Computed values

•Al≡N3 dangling bond with an added F, near the interface of Si3N4 on polar-face Al0.25Ga0.75N, depth 0.7 Å in Al0.25Ga0.75N from interface 1 between metal-polar (0001) Al0.25Ga0.75N and Si3N4; DFT (r2SCAN) (remark: one site in one model; the site was built around H, so may be tight; a lower structure may be missing; not checked against measurements); binding energy (positive if bound) relative to a free F atom (charge 0 before and after): 6.95 eV; binding energy (positive if bound) relative to a free F atom (Fermi level at the VBM of Al0.25Ga0.75N): 4.43 eV; binding energy (positive if bound) relative to a free F atom (Fermi level at mid-gap of Al0.25Ga0.75N): 5.88 eV; binding energy (positive if bound) relative to a free F atom (Fermi level at the CBM of Al0.25Ga0.75N): 6.95 eV
O vacancy plus F close to the interface between Al2O3 and the cation-terminated (001) face of In0.5Ga0.5As, 0.1 Å inside In0.5Ga0.5As from interface 1, the cation-terminated top In0.5Ga0.5As (001) surface capped by Al2O3; hybrid DFT (HSE06) (remark: one site in one model; includes a wider rearrangement of the stack; not checked against measurements); binding energy (positive if bound) relative to a free F atom (charge +1 before and after): 5.18 eV; binding energy (positive if bound) relative to a free F atom (charge 0 before and after): 3.61 eV; binding energy (positive if bound) relative to a free F atom (charge -1 before and after): 5.63 eV; binding energy (positive if bound) relative to a free F atom (Fermi level at the VBM of In0.5Ga0.5As): 4.85 eV; binding energy (positive if bound) relative to a free F atom (Fermi level at mid-gap of In0.5Ga0.5As): 4.59 eV; binding energy (positive if bound) relative to a free F atom (Fermi level at the CBM of In0.5Ga0.5As): 4.33 eV
F-decorated V_N near the interface between Si3N4 and the polar GaN surfaces, GaN(0001)/a-Si3N4, Ga face, interface 1, distance 1.2 Å into a-Si3N4; HISS (remark: one site in one model; not checked against measurements); binding energy (positive if bound) relative to a free F atom (charge +2 before and after): 6.83 eV; binding energy (positive if bound) relative to a free F atom (charge +1 before and after): 4.83 eV; binding energy (positive if bound) relative to a free F atom (charge 0 before and after): 5.38 eV; binding energy (positive if bound) relative to a free F atom (Fermi level at the VBM of GaN): 5.23 eV; binding energy (positive if bound) relative to a free F atom (Fermi level at mid-gap of GaN): 5.72 eV; binding energy (positive if bound) relative to a free F atom (Fermi level at the CBM of GaN): 4.68 eV